antipolar Pbca phase of Hf0.5Zr0.5O2 with Mg substituted on 6.25% of the cation sites and 3.12% of the O sites vacant for charge compensation, polar-phase (001) in-plane lattice, ε∥ = +2%, this phase in its lowest-energy epitaxial orientation, single quasirandom Hf15Zr15Mg2O62 supercell
functional: HSE06 on r2SCAN+rVV10 geometries
remark: not checked against measurements
HOMO offset relative to the polar Pca2_1 film, with levels aligned at the anions: 0.02 eV
conduction band edge relative to that of the polar Pca21 film, with levels aligned at the anions: -0.14 eV

antipolar Pbca phase of ZrO2 with La substituted on 6.25% of the cation sites and 1.56% of the O sites vacant for charge compensation, polar-phase (001) in-plane lattice, ε∥ = +1%, this phase in its lowest-energy epitaxial orientation, single quasirandom Zr30La2O63 supercell
functional: HSE06 on r2SCAN+rVV10 geometries
remark: not checked against measurements
HOMO offset relative to the polar Pca2_1 film, with levels aligned at the anions: -0.06 eV
conduction band edge relative to that of the polar Pca21 film, with levels aligned at the anions: 0.13 eV

non-polar orthorhombic (Pbcn) HfO2 with Ti on 6.25% of the cation sites, clamped to the polar phase's (001) plane at +2% biaxial strain, in its own lowest orientation, one quasi-random Hf30Ti2O64 cell
functional: HSE06 on r2SCAN+rVV10 geometries
remark: not checked against measurements
HOMO offset relative to the polar Pca2_1 film, with levels aligned at the anions: -0.08 eV
conduction band edge relative to that of the polar Pca21 film, with levels aligned at the anions: -0.05 eV

Hf0.5Zr0.5O2 with the monoclinic P21/c crystal structure, polar-phase (011) in-plane lattice, ε∥ = -1%, this phase in its lowest-energy epitaxial orientation, single quasirandom Hf16Zr16O64 supercell
functional: HSE06 on r2SCAN+rVV10 geometries
remark: not checked against measurements
HOMO offset relative to the polar Pca2_1 film, with levels aligned at the anions: -0.09 eV
conduction band edge relative to that of the polar Pca21 film, with levels aligned at the anions: -0.18 eV

antipolar orthorhombic (Pbca) Hf0.5Zr0.5O2 with Sn on 6.25% of the cation sites, clamped to the polar phase's (111) plane at +2% biaxial strain, in its own lowest orientation, one quasi-random Hf15Zr15Sn2O64 cell
functional: HSE06 on r2SCAN+rVV10 geometries
remark: not checked against measurements
HOMO offset relative to the polar Pca2_1 film, with levels aligned at the anions: -0.05 eV
conduction band edge relative to that of the polar Pca21 film, with levels aligned at the anions: -0.25 eV

Er-doped, O-deficient tetragonal ZrO2 (P42/nmc) with Er on 6.25% of cation sites and compensating vacancies on 1.56% of O sites, polar-phase (001) in-plane lattice, ε∥ = -2%, this phase in its lowest-energy epitaxial orientation, single quasirandom Zr30Er2O63 supercell
functional: HSE06 on r2SCAN+rVV10 geometries
remark: not checked against measurements; 4f levels left out
HOMO offset relative to the polar Pca2_1 film, with levels aligned at the anions: -0.06 eV
conduction band edge relative to that of the polar Pca21 film, with levels aligned at the anions: 0.67 eV

Hf0.5Zr0.5O2, orthorhombic Pbca, antipolar, V_O site fraction 1.56%, uncompensated, polar-phase (111) in-plane lattice, ε∥ = +2%, this phase in its lowest-energy epitaxial orientation, single quasirandom Hf16Zr16O63 supercell
functional: HSE06 on r2SCAN+rVV10 geometries
remark: not checked against measurements
HOMO offset relative to the polar Pca2_1 film, with levels aligned at the anions: 0.00 eV
conduction band edge relative to that of the polar Pca21 film, with levels aligned at the anions: -0.01 eV

antipolar Pbca phase of ZrO2 with Sr substituted on 6.25% of the cation sites and 3.12% of the O sites vacant for charge compensation, polar-phase (001) in-plane lattice, ε∥ = 0%, this phase in its lowest-energy epitaxial orientation, single quasirandom Zr30Sr2O62 supercell
functional: HSE06 on r2SCAN+rVV10 geometries
remark: not checked against measurements
HOMO offset relative to the polar Pca2_1 film, with levels aligned at the anions: -0.07 eV
conduction band edge relative to that of the polar Pca21 film, with levels aligned at the anions: 0.16 eV

Hf0.5Zr0.5O2 (polar orthorhombic Pca2₁) doped with Sr on 6.25% of the cation sublattice and charge-balanced by vacancies on 3.12% of O sites, polar-phase (111) in-plane lattice, ε∥ = 0%, this phase in its lowest-energy epitaxial orientation, single quasirandom Hf15Zr15Sr2O62 supercell
functional: HSE06 on r2SCAN+rVV10 geometries
remark: not checked against measurements
HOMO offset relative to the polar Pca2_1 film, with levels aligned at the anions: 0.00 eV
conduction band edge relative to that of the polar Pca21 film, with levels aligned at the anions: 0.00 eV

Hf0.5Zr0.5O2 (polar orthorhombic Pca2₁) doped with Ca on 6.25% of the cation sublattice and charge-balanced by vacancies on 3.12% of O sites, polar-phase (111) in-plane lattice, ε∥ = -2%, this phase in its lowest-energy epitaxial orientation, single quasirandom Hf15Zr15Ca2O62 supercell
functional: HSE06 on r2SCAN+rVV10 geometries
remark: not checked against measurements
HOMO offset relative to the polar Pca2_1 film, with levels aligned at the anions: 0.00 eV
conduction band edge relative to that of the polar Pca21 film, with levels aligned at the anions: 0.00 eV